HSE06 gives Nb on Zr's site next to interstitial O in monoclinic ZrO2 (space group P21/c) (charge 0, spin 1/2, about C1 symmetry, nucleus: Nb with 7 O at 1.92 to 2.39 Å, part of the defect, 3.72 Å from the atom with the most spin) (remark: not checked against measurements; this charge is never the stable one) a ⁹³Nb quadrupole coupling constant e²Qq/h of -83.1 MHz and an electric field gradient asymmetry parameter of 0.56.